{"compound": "InAu2Sb", "space_group": "#166", "method": "DFT-r2SCAN", "a [angstrom]": 4.183, "cell parameter along the c axis [angstrom]": 18.11, "mass density [g/cc]": 11.45, "mean NN distance [angstrom]": 2.846}
{"compound": "NaYS2", "space_group": "#164", "method": "WC", "formation energy from the elements [eV atom⁻¹]": -1.87}